r²SCAN+U+rVV10 gives monoclinic Fe2PtI8 (space group C2/m, no. 12) an average QTAIM charge of Fe of 1.11 e, an average QTAIM charge of Pt of 0.01 e and an average QTAIM charge of I of -0.28 e.
r²SCAN+rVV10 gives tetragonal C8H24N4P4 (space group I41/a, no. 88) an average QTAIM charge of C of -0.72 e, an average QTAIM charge of H of 0.04 e, an average QTAIM charge of P of 3.37 e and an average QTAIM charge of N of -2.20 e.
r²SCAN+rVV10 gives hexagonal BaZnOTe (space group P63mc, no. 186) an average QTAIM charge of Ba of 1.51 e, an average QTAIM charge of Zn of 0.73 e, an average QTAIM charge of O of -1.38 e and an average QTAIM charge of Te of -0.86 e.
DFT (r2SCAN) gives orthorhombic Y3O2F5 (space group Pnma, no. 62) an average QTAIM charge of Y of 2.33 e, an average QTAIM charge of O of -1.42 e and an average QTAIM charge of F of -0.83 e.